r2SCAN+rVV10 predicts that wurtzite-structure Ga0.75Sc0.25N with 12.5% of its cation sites occupied by Gd (0 GPa, one Ga30Sc12Gd6N48 quasirandom supercell, spatially uniform +P to −P switching through P6_3/mmc) has a switched charge density along c divided by two (Ps) of 107.7 μC/cm², a mean anion displacement relative to the cations of 1.133 Å and an effective charge per anion over the polarization reversal path of -3.03 e.
r2SCAN gives an O atom (bonded to 4 In; 3.98 Å from the defect) at an O vacancy holding one H (charge -1; as H on metal; the missing O was bonded to 2 In and 1 Zn; nearest metals In at 1.7 Å, In at 2.1 Å, Zn at 2.1 Å, In at 3.4 Å and In at 3.5 Å) in amorphous oxide with a metal composition of In:Ga:Zn = 4:2:3 (remark: such values missed their lab check; a learned potential made the glass; metals trap two of the electrons, and in HSE06 such forms are almost never as stable as charge +1; the sign means little, as η is near 1) a ¹⁷O quadrupolar coupling constant C_Q of 3.25 MHz and a η (EFG) of 0.98.
HSE06-D3(BJ)//r2SCAN+rVV10 predicts that the reaction O-H* + HfI4 → O-HfI3* + HI at a full inhibitor layer of (dimethylamino)trimethylsilane (bound by SiMe3(NMe2) + H* → SiC3H9* + C2H7N; 2.5 per nm²), less one molecule per cell, on amorphous HfO2 with 6.7 OH per nm² (1.19 nm² cell) (remark: not checked against measurements; a higher saddle may lie on the way; a lower path may exist; one patch of a glass that a learned potential made; the top may be a constrained point on the way into the layer) has a transition-state energy referenced to the reactants at infinite separation of -1.12 eV and an increase in TS energy caused by the inhibitor, relative to the uninhibited surface, each at its best site of 1.49 eV.
r2SCAN+rVV10//rev-vdW-DF2 gives the elementary step CCCC* → CCC* + C* on Al3Ta(110) with Al termination (remark: not checked against measurements) a surface reaction energy ΔE, each adsorbate in its own cell of -0.81 eV.